Simulation summary

crystal & space group & system & functional & remark & result \\
\hline
alpha-Al2O3 & R-3c & Mg on Al's site next to interstitial H, charge +1, spin 1/2, about C1 symmetry, nucleus: Mg with 6 O at 1.89 to 2.22 Å, part of the defect, 3.34 Å from the atom with the most spin & HSE06 hybrid DFT & this charge is never the stable one & ²⁵Mg quadrupolar coupling constant C$_Q$ 14.3 MHz; EFG asymmetry parameter η 0.32; spin density integrated over the atom's Voronoi cell -0.001 electrons \\
antipolar Pbca-Hf$_{0.5}$Zr$_{0.5}$O$_2$ with 6.25% of the host cations replaced by gadolinium and 1.56% of the oxygen sites left vacant to compensate & - & epitaxially strained to the (111) plane of the polar phase at -3% biaxial strain, in its own lowest-energy orientation, single Hf$_{15}$Zr$_{15}$Gd$_2$O$_{63}$ SQS & DFT-LDA & not checked against measurements & film energy relative to the polar orthorhombic phase (Pca2_1) film -9.5 meV per formula unit \\
bare C54-phase TiSi$_2$(001) & - & reaction Hf(NEtMe)4 → C12H31HfN4* + H* (by C-H scission, with further changes of bonds; Hf(NEtMe)4 = tetrakis(ethylmethylamido)hafnium), lateral cell area 1.57 nm², under 10 Pa of gas & transition-state theory on rev-vdW-DF2//r²SCAN+rVV10 & this method missed its lab check on sticking probabilities; assumes that the H is carried off; includes a rearrangement of the surface; other bonds change too; the slab has a lower form & log10 of net reaction events per site per second at 150 °C, disregarding competing reactions 0.7; log10 of net reaction events per site per second at 250 °C, disregarding competing reactions 2.8; log10 of net reaction events per site per second at 350 °C, disregarding competing reactions 3.8; log10 of net reaction events per site per second at 450 °C, disregarding competing reactions 4.0 \\
reaction SiH2Cl2* → SiHCl2* + H* on Si-terminated CoSi2(111) precovered with 6.3 CH2CHCH2 per nm² & - & 1.12 nm² surface supercell & optB88-vdW//rev-vdW-DF2 & not checked against measurements; the surface itself rearranges; an adsorbed state may be short-lived; the search may have missed a lower arrangement of the layer & ΔE$_{rxn}$ (species adsorbed separately) 1.44 eV \\